Simulation summary

monoclinic ScGaO₃(001) (No. 15), outermost layer 3 O, subsurface Ga, from the bulk band edges by r2SCAN meta-GGA -> ionization potential (IP) 6.89 eV
α-silicon nitride, tantalum interstitial defect by HSE06 hybrid DFT -> (2+/3+) CTL above the VBM 1.99 eV, (2+/3+) CTL below the CBM 4.14 eV, (+/2+) CTL above the VBM 2.71 eV, (+/2+) CTL below the CBM 3.43 eV, (-/+) CTL above the VBM 4.67 eV, (-/+) CTL below the CBM 1.46 eV
Mg₀.₇₅Zr₀.₂₅ (No. 194), chemically disordered alloy by r2SCAN meta-GGA -> mean separation between nearest-neighbor zirconium atoms 3.06 Å, mean separation between nearest-neighbor zirconium and magnesium atoms 3.20 Å, mean separation between nearest-neighbor magnesium atoms 3.17 Å
2H-tungsten diselenide (No. 194), hydrogen interstitial defect paired with nitrogen on the selenium site by HSE06 hybrid DFT (remark: shallow levels aren't counted) -> most favorable charge state for all EF from VBM to CBM 0 e
(H3O)2MgZr2(SO4)6·2H2O (P1) by r2SCAN+rVV10 -> V/N 11.3 Å^3/atom
Rh₀.₂₅Cd₀.₇₅Se (No. 186), chemically disordered alloy by r2SCAN+rVV10 (remark: The cell didn't keep the structure that is given, since its atoms lie 0.40 Å (rms) from their sites, so its values are those of a distorted form; One of its two starts of the spins gave no result, and may have been far lower, so its energies are only upper limits) -> V/N 25.7 Å^3/atom
beta-zinc pyrophosphate (No. 12), carbon on the oxygen site, direct coordinates 0 0 0.5, Wyckoff symbol 2c by DD-RSH-CAM -> (+/2+) CTL above the VBM 2.43 eV, (+/2+) CTL below the CBM 5.82 eV, (2-/-) CTL above the VBM 4.94 eV, (2-/-) CTL below the CBM 3.31 eV
zinc blende boron nitride, interstitial hydrogen diffusion, charge state -1 by r2SCAN meta-GGA -> 3D migration barrier 1.38 eV
cubic scandium oxide (No. 206), magnesium on the scandium site paired with aluminum on the scandium site by HSE06 hybrid DFT (remark: the host may rearrange around Al_Sc–Mg_Sc(+2); the host may rearrange around Mg_Sc(+1)) -> binding energy Eb for Al_Sc• + Mg_Sc• ⇌ (Al_Sc-Mg_Sc)•• (positive means attraction) 0.16 eV
gallium phosphide (GaP), migration of the Se_P–V_P pair, charge state +2 by r2SCAN meta-GGA (remark: The guest and the vacancy have formal charges of one sign, so they may repel, and be kept together only by the definition; The lowest form's or the saddle's largest moves, in the smaller cell and then in HSE06, add up to over 0.8 Å, so HSE06's value is less sure) -> 3D migration barrier 2.91 eV
monoclinic zirconia, magnesium on the zirconium site paired with calcium on the zirconium site by r2SCAN meta-GGA (remark: the host may rearrange around Ca_Zr–Mg_Zr(0); the host may rearrange around Ca_Zr–Mg_Zr(-1)) -> (-/0) CTL above the VBM 0.39 eV
trigonal PbAs₂O₆ (No. 162), vacancy on the oxygen sublattice by r2SCAN with HSE06 band edges (remark: further charges may be stable) -> (0/2+) CTL above the VBM 2.02 eV, (0/2+) CTL below the CBM 1.84 eV, (2-/0) CTL above the VBM 2.48 eV, (2-/0) CTL below the CBM 1.38 eV
BaNi2Ge (Pmmn), (011) surface, ending in Ba over Ni by r2SCAN meta-GGA -> surface energy γ 1.11 J/m^2
tetragonal NaNdO₂(001) (No. 141), outermost layer O, subsurface NaNd, from the bulk band edges by r2SCAN meta-GGA (remark: 4f levels left out) -> ionization potential (IP) 4.35 eV
triclinic SrY₂Si₃O₁₀ (No. 2), lanthanum on the strontium site by r2SCAN with HSE06 band edges (remark: further charges may be stable) -> unpaired-electron count n_unp at a net charge of +1 0.00, unpaired-electron count n_unp at a net charge of 0 1
tetragonal LuZrSb(001) (No. 139), outermost layer Lu, subsurface Sb by r2SCAN meta-GGA -> outward displacement of the outermost Lu atoms relative to the slab centre -0.24 Å
Mo2C (Pbcn), neutral C vacancy, C-rich by r2SCAN meta-GGA -> energy of formation with atoms fixed at their unrelaxed positions 1.15 eV, variation of the total magnetic moment 0.0 μ_B
monoclinic CuGaTeSe (No. 9), hole self-trapping by r2SCAN+rVV10 (remark: no self-trapped carrier was found) -> stabilisation energy of the self-trapped state 0.00 eV
hexagonal tungsten disilicide, silicon vacancy migration, path: the easiest by HSE06 on a learned potential's paths -> migration energy barrier 0.48 eV
rhombohedral Ba₄Mn₃ScO₁₂(0001) (No. 166), outermost layer a half layer of Sc, subsurface 3 O by r2SCAN meta-GGA -> isotropic surface stress f (tensile positive) -0.4 N/m
tetragonal LaRh₂Si₂ (No. 139), neutral vacancy on the rhodium sublattice, rhodium chemical potential at its upper limit by r2SCAN meta-GGA -> energy of formation with atoms fixed at their unrelaxed positions 3.05 eV, variation of the total magnetic moment 0.0 μ_B
alpha-Al2O3 (R-3c), N on O's site next to Zn on Al's site by HSE06 hybrid DFT (remark: N_O–Zn_Al(+4) may not be converged; N_O(+4) may not be converged) -> binding energy Eb for Fermi level at the valence band maximum (positive means attraction) 1.49 eV
monoclinic C₇H₇LiO₄ (No. 14), nitrogen on the oxygen site, Wyckoff position 4e at (0.24, 0.05, 0.25) by r2SCAN+rVV10 with HSE06 band edges -> (0/+) CTL above the VBM 0.33 eV, (0/+) CTL below the CBM 3.93 eV, (-/0) CTL above the VBM 2.14 eV, (-/0) CTL below the CBM 2.13 eV
monoclinic Cs₂Mn(SO₄)₂·6H₂O(102̄) (No. 14), outermost layer H, subsurface H and H, from the bulk band edges by r2SCAN+U -> ionization potential (IP) 5.12 eV